Simulation summary

r2SCAN+rVV10 run on Pt₂SnVSe₆ in P1̄ finished: density = 8.00 g/cm³, energy above competing phases = 159 meV/atom, cohesive energy = 4.15 eV/atom, states at Fermi level = 0.05 per eV per atom